At the DFT-HSE06 level, V_Si near the SiO₂/4H-SiC(11̄00) interface (depth 1.0 Å on the 4H-SiC side of interface 1, 3C+1O coordination) (remark: one site in one model; the defect moves or rebonds away from this site; includes a wider rearrangement of the stack; this method missed its lab check) shows a trap energy ET − EV for the +2/+1 transition, with EV of 4H-SiC of 0.89 eV, a +2/+1 charge-transition level with respect to the 4H-SiC CBM, positive below it of 2.24 eV, a (+2/+1) charge transition level above the a-SiO₂ VBM of 3.04 eV, a thermodynamic transition level (+2/+1), energy below the conduction band minimum of amorphous SiO₂ of 4.43 eV, a trap energy ET − EV for the +1/0 transition, with EV of 4H-SiC of 1.59 eV and a +1/0 charge-transition level with respect to the 4H-SiC CBM, positive below it of 1.55 eV.

At the HISS level, a C dangling bond (backed by three Si) with added OH near the interface of Al2O3 on 4H-SiC(0001) (at a depth of 1.0 Å in 4H-SiC, measured from interface 2 between its C face (0001̄) and Al₂O₃) (remark: one site in one model; a metastable level in HSE06; a lower structure may be missing; includes a wider rearrangement of the stack; involves a charge that breaks a bond of the interface's own; its depth differs with its charge; the same calculation in HSE06 missed its lab check) shows a trap energy ET − EV for the 0/-1 transition, with EV of 4H-SiC of 2.42 eV.